First-principles data

PET-OMAD-S (machine-learned potential) run on Ag5Pt7 (P2/m, No. 10) finished: bulk modulus K = 191 GPa
GGA-PBEsol run on MoAlN2 (P3m1) finished: bulk modulus K = 226 GPa
MACE-MPA-0+D3(BJ) (machine-learned potential) run on In3Ga3P2Sb2As2 (C2) finished: bulk modulus K = 61 GPa
GGA-PBEsol run on Ga3Al2P3Sb2 (Imm2) finished: bulk modulus K = 70 GPa
PET-OMAD-S (machine-learned potential) run on ordered Ti0.5Zr1.5Pd (P4mm, No. 99) finished: bulk modulus K = 126 GPa
GGA-PBEsol run on AsCuGeS (R3m, No. 160) finished: bulk modulus K = 78 GPa
GGA-PBEsol run on Hf5NbRu6 (Immm, No. 71) finished: bulk modulus K = 219 GPa
GGA-PBEsol run on Ba4Mo2S5O3 (C2/m) finished: bulk modulus K = 83 GPa
r²SCAN run on Rh2SnTi (Immm, No. 71) finished: bulk modulus K = 202 GPa
GGA-PBEsol run on YAu6Al (C2/m) finished: bulk modulus K = 138 GPa
PET-OMAD-S (machine-learned potential) run on CaTiIr2Ge (I-4m2) finished: bulk modulus K = 138 GPa
SevenNet-l3i5 (machine-learned potential) run on Sc3CuZn2CdSi2 (Amm2) finished: bulk modulus K = 95 GPa
PET-OMat-S (machine-learned potential) run on Ta2IrCo2 (P4/mbm) finished: bulk modulus K = 250 GPa
PET-OMAD-S (machine-learned potential) run on Hg3Pb3S5Se (Cm, No. 8) finished: bulk modulus K = 36 GPa
EAM (force field) run on Ni3AlAg2Cu9 (Cm) finished: bulk modulus K = 111 GPa
SevenNet-l3i5 (machine-learned potential) run on O11PbTa2V2 (R-3m, No. 166) finished: bulk modulus K = 90 GPa